* Bi4O4SeTe [C2/m]: DFT-PBE unit-cell edge length a 13.24 Å, cell length b 3.976 Å, unit-cell parameter c 7.952 Å, D_calc 9.187 g/cc, average nearest-neighbor distance 2.549 Å, conventional unit cell angle β 107.1 degrees
* Ti2NbVO8 [Pmmm]: DFT-PBE unit-cell edge length a 2.980 Å, cell length b 6.605 Å, unit-cell parameter c 6.646 Å, D_calc 4.666 g/cc, average nearest-neighbor distance 1.981 Å
* ordered W0.25Mo0.75STe [P3m1], under uniaxial strain of -1.5% in the [11-20] direction: rev-vdW-DF2 unit-cell edge length a 3.346 Å, unit-cell parameter c 26.66 Å, D_calc 7.197 g/cc, average nearest-neighbor distance 2.551 Å, smallest first-neighbour distance of sulfur 2.425 Å, maximum first-shell S–neighbour separation r_max 2.461 Å
* Cr2Fe2C [P4/mmm], under uniaxial strain of -2% in the [001] direction: DFT-PBE (remark: doubtful) unit-cell edge length a 3.692 Å, unit-cell parameter c 3.758 Å, D_calc 7.380 g/cc, average nearest-neighbor distance 2.006 Å, smallest first-neighbour distance of chromium 1.879 Å, maximum first-shell Cr–neighbour separation r_max 2.634 Å
* Al4Se3S [P3m1], +1% uniaxial strain along [11-20]: PBE+D3(BJ) unit-cell edge length a 3.687 Å, unit-cell parameter c 16.13 Å, D_calc 3.276 g/cc, average nearest-neighbor distance 2.417 Å, smallest first-neighbour distance of selenium 2.439 Å, maximum first-shell Se–neighbour separation r_max 2.445 Å
* PdAg3Cu2Sn2 [Pm], -1% biaxial strain in the (100) plane: DFT-PBEsol unit-cell edge length a 4.967 Å, cell length b 4.500 Å, unit-cell parameter c 5.804 Å, D_calc 10.17 g/cc, average nearest-neighbor distance 2.742 Å, smallest first-neighbour distance of palladium 2.714 Å
* AlTaS4 [Cmmm]: DFT-PBEsol unit-cell edge length a 8.010 Å, cell length b 8.455 Å, unit-cell parameter c 3.439 Å, D_calc 4.794 g/cc, average nearest-neighbor distance 2.367 Å, smallest first-neighbour distance of sulfur 2.320 Å
* LiSr3IrO6 [R-3c], (0001) plane strained biaxially by -0.5%: DFT-PBEsol unit-cell edge length a 9.538 Å, unit-cell parameter c 11.12 Å, D_calc 6.342 g/cc, average nearest-neighbor distance 2.133 Å, smallest first-neighbour distance of lithium 2.246 Å, maximum first-shell Li–neighbour separation r_max 2.246 Å
* GaB3As2Sb2 [P3m1], under uniaxial strain of -0.8% in the [0001] direction: DFT-PBEsol unit-cell edge length a 3.676 Å, unit-cell parameter c 12.19 Å, D_calc 5.769 g/cc, average nearest-neighbor distance 2.172 Å, smallest first-neighbour distance of arsenic 2.070 Å, maximum first-shell As–neighbour separation r_max 2.344 Å
* orthorhombic perovskite sodium tantalum oxide [Pnma], under uniaxial strain of -2% in the [001] direction: DFT-PBE unit-cell edge length a 5.618 Å, cell length b 7.867 Å, unit-cell parameter c 5.417 Å, D_calc 6.989 g/cc, average nearest-neighbor distance 2.073 Å, smallest first-neighbour distance of tantalum 1.990 Å [expt.: NaTaO3 (perovskite, slightly distorted cubic, Pnma): a = 3.88 Å (298 K, pseudocubic cell, on the paper's own axes); unstrained NaTaO3 (Pnma): density = 7.127 g/cm³ (single crystal)]
* ordered Si0.5Ge0.5 [Pmma], under uniaxial strain of +2.4% in the [001] direction: DFT-PBE unit-cell edge length a 3.934 Å, cell length b 3.939 Å, unit-cell parameter c 5.731 Å, D_calc 3.766 g/cc, average nearest-neighbor distance 2.414 Å, smallest first-neighbour distance of germanium 2.434 Å
* Co6Pd [P-3m1], (0001) plane strained biaxially by +1.5%: DFT-PBEsol unit-cell edge length a 2.557 Å, unit-cell parameter c 27.93 Å, D_calc 9.663 g/cc, average nearest-neighbor distance 2.434 Å, smallest first-neighbour distance of palladium 2.557 Å, maximum first-shell Pd–neighbour separation r_max 2.629 Å
* Ba2TiZrO6 [P4/mmm]: DFT-PBEsol unit-cell edge length a 4.097 Å, unit-cell parameter c 8.131 Å, D_calc 6.202 g/cc, average nearest-neighbor distance 2.173 Å, smallest first-neighbour distance of zirconium 2.048 Å, maximum first-shell Zr–neighbour separation r_max 2.122 Å
* ordered InP0.625As0.375 [Pm], under uniaxial strain of +0.8% in the [100] direction: DFT-PBE unit-cell edge length a 7.049 Å, cell length b 8.514 Å, unit-cell parameter c 7.373 Å, D_calc 4.872 g/cc, average nearest-neighbor distance 2.597 Å, smallest first-neighbour distance of arsenic 2.650 Å
* CuSbPCl [P3m1]: PBE+D3(BJ) unit-cell edge length a 3.721 Å, unit-cell parameter c 6.779 Å, D_calc 5.143 g/cc, average nearest-neighbor distance 2.543 Å, smallest first-neighbour distance of antimony 2.637 Å, maximum first-shell Sb–neighbour separation r_max 2.824 Å
* ordered Mo0.25W0.75S2 [R3m], (0001) plane strained biaxially by -1.5%: PBE+D3(BJ) unit-cell edge length a 6.218 Å, unit-cell parameter c 18.20 Å, D_calc 7.387 g/cc, average nearest-neighbor distance 2.395 Å, smallest first-neighbour distance of sulfur 2.394 Å, maximum first-shell S–neighbour separation r_max 2.400 Å
* TlFeO3 [R-3c], non-spin-polarized: DFT-PBE unit-cell edge length a 5.385 Å, unit-cell parameter c 12.92 Å, D_calc 9.464 g/cc, average nearest-neighbor distance 2.003 Å
* KHfPBr2 [P-6m2]: DFT-PBEsol unit-cell edge length a 4.344 Å, unit-cell parameter c 9.260 Å, D_calc 4.482 g/cc, average nearest-neighbor distance 2.706 Å
* Ta2VSi6 [C222], (001) plane strained biaxially by -3%: DFT-PBE unit-cell edge length a 4.575 Å, cell length b 8.027 Å, unit-cell parameter c 6.613 Å, D_calc 7.950 g/cc, average nearest-neighbor distance 2.537 Å, smallest first-neighbour distance of silicon 2.517 Å
* ordered SrHf0.5Zr0.5O3 [Pmna]: DFT-PBEsol unit-cell edge length a 5.781 Å, cell length b 8.118 Å, unit-cell parameter c 5.799 Å, D_calc 6.601 g/cc, average nearest-neighbor distance 2.160 Å, minimum pair distance r_min around Zr sites 2.082 Å
* Hf2ZrS6 [P-3m1]: PBE+D3(BJ) unit-cell edge length a 3.615 Å, unit-cell parameter c 17.22 Å, D_calc 5.457 g/cc, average nearest-neighbor distance 2.546 Å, smallest first-neighbour distance of sulfur 2.544 Å, maximum first-shell S–neighbour separation r_max 2.551 Å
* titanium orthosilicate [Cmmm], (010) plane strained biaxially by +1.5%: DFT-PBE unit-cell edge length a 6.389 Å, cell length b 6.343 Å, unit-cell parameter c 2.844 Å, D_calc 4.032 g/cc, average nearest-neighbor distance 1.862 Å, smallest first-neighbour distance of titanium 1.948 Å
* BaPb2As2O8 [P1], (010) plane strained biaxially by +1%: DFT-PBEsol unit-cell edge length a 5.661 Å, cell length b 5.746 Å, unit-cell parameter c 7.692 Å, D_calc 6.888 g/cc, average nearest-neighbor distance 1.887 Å, smallest first-neighbour distance of lead 2.311 Å
* ordered Ta0.5Nb0.5P [Pmm2], under uniaxial strain of -1% in the [010] direction: DFT-PBEsol unit-cell edge length a 3.327 Å, cell length b 3.283 Å, unit-cell parameter c 11.31 Å, D_calc 9.026 g/cc, average nearest-neighbor distance 2.512 Å, smallest first-neighbour distance of niobium 2.509 Å
* CdSnSe2 [P4mm]: rev-vdW-DF2 unit-cell edge length a 5.252 Å, unit-cell parameter c 3.942 Å, D_calc 5.943 g/cc, average nearest-neighbor distance 2.771 Å
* NiCrPO5 [C2/c]: PBE+U unit-cell edge length a 7.601 Å, cell length b 7.618 Å, unit-cell parameter c 7.191 Å, conventional unit cell angle β 121.6 degrees
* Ta2NbN3 [Imm2], under uniaxial strain of -0.75% in the [010] direction: DFT-PBEsol unit-cell edge length a 2.933 Å, cell length b 17.08 Å, unit-cell parameter c 5.079 Å, D_calc 12.97 g/cc, average nearest-neighbor distance 2.208 Å, smallest first-neighbour distance of nitrogen 2.201 Å
* ordered Hf0.25Zr0.75O2 [I-42m], under uniaxial strain of +1% in the [001] direction: DFT-PBE unit-cell edge length a 5.106 Å, unit-cell parameter c 10.64 Å, D_calc 6.944 g/cc, average nearest-neighbor distance 2.068 Å, smallest first-neighbour distance of hafnium 2.058 Å, maximum first-shell Hf–neighbour separation r_max 2.058 Å
* wurtzite cuprous iodide, under uniaxial strain of +2% in the [0001] direction: DFT-PBE unit-cell edge length a 4.266 Å, unit-cell parameter c 7.200 Å, D_calc 5.573 g/cc, average nearest-neighbor distance 2.640 Å, smallest first-neighbour distance of iodine 2.640 Å, maximum first-shell I–neighbour separation r_max 2.650 Å [expt.: unstrained CuI (marshite, cubic, F-43m): density = 5.68 g/cm³ (specific gravity); unstrained CuI (wurtzite, P63mc): a = 4.31 Å (298 K)]
* PbGeC2 [P-4m2], +1% uniaxial strain along [110]: DFT-PBEsol unit-cell edge length a 3.461 Å, unit-cell parameter c 4.959 Å, D_calc 8.493 g/cc, average nearest-neighbor distance 2.079 Å, smallest first-neighbour distance of lead 2.247 Å, maximum first-shell Pb–neighbour separation r_max 2.247 Å
* NaBBr4 [Cmcm]: PBE+D3(BJ) unit-cell edge length a 9.363 Å, cell length b 7.571 Å, unit-cell parameter c 9.592 Å, D_calc 3.452 g/cc, average nearest-neighbor distance 2.194 Å
* ReCrO4 [Immm], under uniaxial strain of +0.75% in the [001] direction: DFT-PBE unit-cell edge length a 5.643 Å, cell length b 6.567 Å, unit-cell parameter c 6.856 Å, D_calc 7.902 g/cc, average nearest-neighbor distance 1.934 Å, smallest first-neighbour distance of chromium 1.897 Å